DFT (r2SCAN) predicts that Ca₂Pd₄SnSi₃ [P4̄m2] has an enthalpy of formation of -0.7 eV per atom. DFT (r2SCAN) predicts that Pd₆P [P2₁/c] has an enthalpy of formation of -0.3 eV per atom. r²SCAN+U gives europium orthochromite (EuCrO₃) an enthalpy of formation of -2.9 eV per atom. DFT (r2SCAN) predicts that V6CrFe [Cmmm] has an enthalpy of formation of 0.0 eV per atom. r²SCAN+U predicts that Ca2UMoO6 [R3] has an enthalpy of formation of -3.1 eV per atom. r²SCAN+U gives Sr7CaMn4Fe4O24 [R3m] an enthalpy of formation of -2.4 eV per atom. r²SCAN+rVV10 predicts that Cs₂Rb₃AgCl₆ [C2/m] has an enthalpy of formation of -2.0 eV per atom. DFT (r2SCAN) gives YSc2Pt3 [P4/mmm] an enthalpy of formation of -1.3 eV per atom. r²SCAN+U gives KCrP4O12 [C2/m] an enthalpy of formation of -2.5 eV per atom. DFT (r2SCAN) predicts that NiCu₃ [Cmmm] has an enthalpy of formation of 0.0 eV per atom. DFT (r2SCAN) gives Ba₂PdAu₃Ge₄ [P4̄m2] an enthalpy of formation of -0.6 eV per atom. r²SCAN+rVV10 gives FrRbAg₂Te₂ [P3̄m1] an enthalpy of formation of -0.7 eV per atom. DFT (r2SCAN) gives Ta4Nb [I4/m] an enthalpy of formation of 0.0 eV per atom. r²SCAN+rVV10 predicts that Cs₃Pd₂Br₇ [I4/mmm] has an enthalpy of formation of -1.3 eV per atom. DFT (r2SCAN) predicts that Ta₆NbIr [Cmmm] has an enthalpy of formation of -0.2 eV per atom. r²SCAN+rVV10 gives Rb₂MgPu₂S₆ [C2/m] an enthalpy of formation of -1.7 eV per atom. DFT (r2SCAN) predicts that BaAu₈Bi₃ [P3m1] has an enthalpy of formation of -0.2 eV per atom. DFT (r2SCAN) predicts that Co₅RuGa₆ [Cmmm] has an enthalpy of formation of -0.2 eV per atom. r²SCAN+rVV10 predicts that Ba₄CuZn [P4/mmm] has an enthalpy of formation of 0.0 eV per atom. r²SCAN+rVV10 predicts that C₁₃H₁₁ClN₂O₂ [P1̄] has an enthalpy of formation of -0.1 eV per atom. r²SCAN+rVV10 predicts that ReOF₂ [C2/m] has an enthalpy of formation of -2.0 eV per atom. r²SCAN+rVV10 gives LaYC [P3m1] an enthalpy of formation of -0.3 eV per atom. DFT (r2SCAN) predicts that Mg₅In₂Ga₂ [Cmce] has an enthalpy of formation of -0.1 eV per atom. DFT (r2SCAN) predicts that BaW₂P₂ [I4/mmm] has an enthalpy of formation of -0.6 eV per atom. DFT (r2SCAN) predicts that LaSc2Zn [P4/mmm] has an enthalpy of formation of -0.2 eV per atom. DFT (r2SCAN) gives BaCaCu₁₀ [Pmmm] an enthalpy of formation of 0.0 eV per atom. DFT (r2SCAN) gives Y3ZnIn2 [P-3m1] an enthalpy of formation of -0.5 eV per atom. r²SCAN+U predicts that LiCaTiF₆ [Cc] has an enthalpy of formation of -3.8 eV per atom. r²SCAN+rVV10 predicts that Ba2LaAlS5 [Cmc21] has an enthalpy of formation of -2.2 eV per atom. DFT (r2SCAN) predicts that MoNi [Cmcm] has an enthalpy of formation of 0.0 eV per atom. DFT (r2SCAN) gives La₂TiIr₄Ge₃ [P4̄m2] an enthalpy of formation of -0.9 eV per atom. DFT (r2SCAN) predicts that Ti₆VBi [Amm2] has an enthalpy of formation of 0.0 eV per atom.